Simulation summary

Compound; Case; Theory; Remark; Log10 of the uptake rate on Mo(110) over that on hydroxylated cristobalite (250 °C); Log10 of the uptake rate on Mo(110) over that on hydroxylated cristobalite (400 °C); Log10 of the uptake rate on Mo(110) over that on hydroxylated cristobalite (550 °C)
bare Mo(110) versus α-cristobalite SiO2(101) with 4.9 single silanols per nm²; "initial uptake of MoO2Cl2 after the inhibitor (dimethylamino)trimethylsilane (100 Pa; a full layer wherever it stays), partial pressure of the precursor: 10 Pa"; transition-state theory on r2SCAN+rVV10 (no better than guessing on published processes); "this method missed its lab check on sticking probabilities; first steps on ideal surfaces, not a film's selectivity; this approach missed its lab check on selectivity; uptake on Mo(110) may be too high; uptake on hydroxylated cristobalite may be too high"; 11.3; 10.1; 9.3